First-principles data

Task: estimate the PBEsol on r2SCAN geometries result for Cr dissolved in cobalt disilicide in Fm-3m, #225 (rich limits set by the pure elements or spontaneous vacancies, ignoring other compounds) (remark: not checked against measurements).
Answer: equilibrium activation energy of diffusion as an interstitial, from its most stable site (Co-rich) 3.23 eV and equilibrium activation energy of diffusion as an interstitial, from its most stable site (Si-rich) 3.23 eV

Task: estimate the optB86b-vdW on r2SCAN geometries result for Li dissolved in titanium in P63/mmc, #194 (remark: the same calculation in r2SCAN missed its lab check; this route is in doubt).
Answer: equilibrium activation energy of diffusion as an interstitial, from its most stable site 2.01 eV